DFT results

Ge(100)-(2×1) with singly Cl-capped dimer atoms and 0.8 O/nm² adsorbed, reaction O(g) → O(surface), 1.28 nm² surface cell by rev-vdW-DF2//r2SCAN+rVV10 (remark: r2SCAN+rVV10 missed its lab check on metals; a rebuilt layer, which a real surface needn't reach) => mean ΔE_rxn from zero up to this coverage -5.47 eV